Computed values

SnSi2O6 in C2/c by an optimally tuned hybrid (PBE-based) => tuned share of exact exchange at short range 33.3 %, spread of the Wannier function that it's tuned on 0.85 Å²